Computed values

With HSE06 hybrid DFT, we obtain for Cu1 S1 Te2 Tl1 Zr1 in Cmcm a theoretical band gap of 0.3 eV.
Calculations on Sr2ScTeO6 in R-3 with r2SCAN meta-GGA yield a theoretical band gap of 0.0 eV.